At the GGA-PBE level, AlSb in Cmcm (remark: doubtful: it includes the strain energy of another functional's geometry) shows an E − E$_{ZB}$ of 198.7 meV per atom. At the DFT-LDA level, orthorhombic silicon diselenide in Ibam, No. 72 (biaxially strained by +0.5% in the (100) plane) shows a harmonic average of the effective mass of holes over crystal directions of 1.109 m₀, an energy difference ΔE with respect to the unstrained lattice of 0.264 meV per atom and an average in-plane stress (tensile positive) of 0.320 GPa. At the GGA-PBEsol level, ZrN (zirconium mononitride) in P6$_3$/mmc, No. 194 (-1% [0001] uniaxial strain) shows a ⟨ε$_⊥$⟩ of 0.224 %. At the GGA-PBEsol level, Si$_2$GeO$_6$ in C2, No. 5 (+2.25% (001) biaxial strain, out-of-plane dimension fixed) (remark: doubtful) shows a harmonic average of the effective mass of holes over crystal directions of 3.280 m₀. According to r²SCAN, NiMnRb$_2$F$_6$ in R3m, No. 160 has a maximum site-projected spin moment of 4.590 Bohr magnetons. According to GGA-PBEsol, Ga$_8$In$_2$As$_5$Sb$_5$ in Cm, No. 8 (biaxially strained by +1% in the (001) plane) has a unit-cell edge length a of 34.92 angstrom, a lattice parameter b of 4.275 angstrom, a lattice parameter c of 7.252 angstrom, a theoretical density of 5.449 g/cm3, an average nearest-neighbor distance ⟨d$_{NN}$⟩ of 2.533 angstrom and a shortest center-to-vertex distance in the As coordination polyhedron of 2.445 angstrom. At the SevenNet-l3i5 (machine-learned potential) level, AlScCu$_2$O$_4$ in P$\bar{3}$m1, No. 164 (remark: without LO-TO splitting) shows a maximum zone-center phonon frequency (no LO-TO splitting) of 747 cm^-1. According to PBE+D3(BJ), Ga$_4$Se$_3$S in P3m1, No. 156 (biaxially strained by -2% in the (0001) plane) has a unit-cell edge length a of 3.663 angstrom, a lattice parameter c of 15.93 angstrom, a theoretical density of 4.916 g/cm3, an average nearest-neighbor distance ⟨d$_{NN}$⟩ of 2.430 angstrom, a shortest center-to-vertex distance in the Ga coordination polyhedron of 2.372 angstrom and a maximum first-shell Ga–neighbour separation r$_{max}$ of 2.453 angstrom. At the HSE06@PBE level, Al$_2$Ga$_6$NP$_7$ in Pm, No. 6 (biaxially strained by -1.6% in the (100) plane) shows a calculated direct gap E$_g$,dir of 1.427 eV. According to optB88-vdW, In$_2$Sc$_5$N$_7$ in C2/m, No. 12 has a ΔH$_f$ of -1.50 eV atom⁻¹. At the GGA-PBE level, GaAlN2 in P3m1 (-1.5% biaxial strain in the (0001) plane) shows a unit-cell edge length a of 3.125 angstrom, a lattice parameter c of 15.52 angstrom, a theoretical density of 4.733 g/cm3, an average nearest-neighbor distance ⟨d$_{NN}$⟩ of 1.915 angstrom, a shortest center-to-vertex distance in the Al coordination polyhedron of 1.901 angstrom and a maximum first-shell Al–neighbour separation r$_{max}$ of 1.906 angstrom. According to GFN1-xTB (tight binding), B$_5$P$_3$As$_2$ in R3m, No. 160 (remark: without LO-TO splitting) has a maximum zone-center phonon frequency (no LO-TO splitting) of 765 cm^-1.